HSE06 predicts that the TiNb3Hf2C6(100) surface [C2/m] (14.3 Å film) has a calculated VBM–CBM gap of 0.00 eV. DD-RSH-CAM gives a neutral In-on-Sc antisite (site 3 of 3) in Sc3InGa2N6 [Amm2] (24-atom cell) a calculated max. energy gap near E_F of 2.248 eV and a calculated gap between the highest occupied and lowest unoccupied levels of 2.248 eV. PBEsol predicts that InAu2Er [Fm-3m] has a calculated VBM–CBM gap of 0.00 eV. r²SCAN predicts that Ga2InAl3Te6 [Cm] has an average distance between In and its 6 nearest neighbours of 3.078 Å and an average distance between Al and its 6 nearest neighbours of 2.910 Å. r²SCAN predicts that Nb2CoRh [C2/m] (remark: doubtful: the cell and its end members may not have kept one structure) has a ΔH_mix relative to NbRh (Pmma) and NbCo (Pmma) of 33.42 meV per atom. SCAN+rVV10 gives the LuH2O2Cl(010) surface [P21/m] (5.2 Å film) a calculated minimum vertical band gap of 4.754 eV. r²SCAN+D3(BJ) gives bromine incorporated on the selenium sublattice (BrSe) (site 1 of 4) in 6R-tantalum(IV) selenide [R3m] (1 in 16) a cell parameter a of 3.483 Å, a c of 38.17 Å, an average distance from the dopant site to its 3 nearest neighbors of 2.757 Å and a relative change in volume per atom of 1.801 %. rMS-RPBEl predicts that a neutral gold vacancy (VAu) (4-fold site) in AlGaAu2Ca [P4/nmm] (30-atom cell) has a density of electronic states g(E) within roughly 0.4 eV on either side of the Fermi level of 0.424 states/eV per atom.